First-principles data

Calculations on ordered CdS0.5Se0.5 (P3m1) (+1.5% biaxial strain in the (11-20) plane) with MACE-MPA-0 (machine-learned potential) yield a volume of 29 Å³ per atom.